First-principles data

Within r²SCAN+U, Ca3Mo2Si3O12 [Ia-3d] (600 K) is found to have a phonon frequency at which cumulative κ_lat reaches 50% of the total of 73 cm⁻¹ and a phonon frequency at which cumulative κ_lat reaches 90% of the total of 213 cm⁻¹.
MnRh3Pt12 [P4/mmm] was studied in r²SCAN with spin–orbit coupling, where its orbital contribution to the Mn magnetic moment with spins oriented along the c axis equals 0.043 μB and its orbital magnetic moment of manganese with spins along [110] equals 0.044 μB.
the MoS2(0001) (P6_3/mmc)/GeO2(10-10) (P3_121) heterointerface was studied in r²SCAN+rVV10 with HSE06 band edges, where its VBM of MoS2 relative to GeO2 equals 3.79 eV and its CBM of MoS2 relative to GeO2 equals -0.19 eV.
Cs2Hg2F7 [P-1] was studied in r2SCAN meta-GGA, where its EFG Vzz (Hg) equals -19.9 ×10²¹ V/m² and its asymmetry parameter of the electric field gradient at Hg equals 0.22.
The F–H complex (F_O–H_i) in α-SnO was studied in HSE06 hybrid DFT, where its binding energy of the complex (EF = Ev + Eg/2, positive = bound) equals 0.06 eV, its binding energy of the complex (n-type limit, EF = Ec, positive = bound) equals 0.71 eV and its binding energy of the complex (neutral defects, positive = bound) equals 0.71 eV.
CaRuIrGa2 [P4/nmm] was studied in r²SCAN with spin–orbit coupling, where its magnetocrystalline anisotropy constant equals 2.41 MJ/m³ and its anisotropy energy E_ani equals 1.4 meV per magnetic atom.
Within r²SCAN with spin–orbit coupling, Zr2CoCu [Amm2] is found to have a magnetocrystalline anisotropy constant of 0.15 MJ/m³ and an anisotropy energy E_ani of 0.062 meV per magnetic atom.
Within r²SCAN+rVV10, C(110) (Fd-3m) grown on LiZnN(110) (F-43m) is found to have an interfacial work of separation of 2.97 J/m2 and a dipole potential step across the interface of 2.89 eV.
Au-197 Moessbauer spectrometry of K4CuAuSb2 [C2/m] was studied in r²SCAN+rVV10, where its quadrupole splitting (QS) at the Au site equals -5.12 mm/s, its EFG Vzz (Au) equals -48.3 ×10²¹ V/m² and its asymmetry parameter of the electric field gradient at Au equals 0.05.
Within r²SCAN+rVV10 with HSE06 band edges, the PbSe(100) (Fm-3m)/SrMg2N2(0001) (P-3m1) heterointerface (remark: this method missed its lab check) is found to have a CBM of PbSe relative to SrMg2N2 of -2.58 eV.
SnGeS3 [P21/c] was studied in r²SCAN with spin–orbit coupling, where its 900 K undoped thermopower along the axis of third-highest σ equals -108 uV/K.
HoVO3 [P2_1/c] was studied in r²SCAN+U, where its total magnetization excluding 4f moments equals 0.00 μB per formula unit.
LaPtAl6 [P4/mmm] was studied in r2SCAN meta-GGA, where its EFG Vzz (Pt) equals 13.9 ×10²¹ V/m² and its asymmetry parameter of the electric field gradient at Pt equals 0.00.
Within r²SCAN+rVV10 with HSE06 band edges, Zr replacing Pr (ZrPr) in PrErH2Cl4 [P-6m2] (remark: 4f levels left out) is found to have a (0/1-) level relative to the valence band maximum of 4.62 eV and a (0/1-) level's depth below the conduction band minimum of 0.38 eV.
Within r2SCAN meta-GGA, La5Au2Sn [I4/mcm] is found to have an EFG Vzz (Au) of 8.52 ×10²¹ V/m², an asymmetry parameter of the electric field gradient at Au of 0.64, a magnitude of CQ(Au) of 113 MHz and a highest NQR transition frequency for Au of 60.1 MHz.
MnGa2Te3S [P1] was studied in r²SCAN+rVV10, where its root-mean-square displacement of Mn along one axis at 0 K equals 0.052 Å, its root-mean-square displacement of Ga along one axis at 0 K equals 0.046 Å, its root-mean-square displacement of Te along one axis at 0 K equals 0.041 Å and its root-mean-square displacement of S along one axis at 0 K equals 0.055 Å.
Sc5NCl8 [C2/m] was studied in r2SCAN meta-GGA, where its EFG Vzz (N) equals -1.18 ×10²¹ V/m², its asymmetry parameter of the electric field gradient at N equals 0.34, its magnitude of CQ(N) equals 0.585 MHz and its highest NQR transition frequency for N equals 0.487 MHz.
LaIr2O6 [P-31m] was studied in r2SCAN meta-GGA, where its EFG Vzz (Ir) equals 5.35 ×10²¹ V/m² and its asymmetry parameter of the electric field gradient at Ir equals 0.00.
Within r2SCAN meta-GGA, SrMg3(CO3)4 [R32] (300 K) is found to have a lattice thermal conductivity along the a axis within a single 100 nm grain of 3.5 W/(m·K), a κL ∥ b (within one 100 nm grain) of 3.5 W/(m·K) and a single-grain lattice thermal conductivity κl (c axis, 100 nm grain) of 3.3 W/(m·K).
Within HSE06 with spin–orbit coupling, NbSeCl3 [P2/c] is found to have a thermoelectric power of the undoped crystal at 900 K with density-of-states scattering of -55 uV/K.
Within r²SCAN with spin–orbit coupling, TiCrGe [Pnma] is found to have a m_orb(Cr) for M ∥ b of -0.013 μB and an orbital contribution to the Cr magnetic moment with spins oriented along the c axis of -0.014 μB.
PdSO3 [P2_1/m] (600 K) was studied in r²SCAN+rVV10, where its median heat-carrier speed in the least thermally conductive direction equals 1.6 km s⁻¹ and its median lifetime of phonons carrying heat along the worst-conducting direction equals 5.5 ps.
Within r²SCAN with spin–orbit coupling, MgCoGe [P4/nmm] is found to have a magnetocrystalline anisotropy constant of -0.0092 MJ/m³ and an anisotropy energy E_ani of -0.0026 meV per magnetic atom.
Within r²SCAN+U+rVV10, Fr2CoCl5 [I4mm] is found to have a magnitude of the Co spin magnetic moment with spin-orbit coupling of 2.08 μB and a net spin moment with SOC of 2.00 μB per formula unit.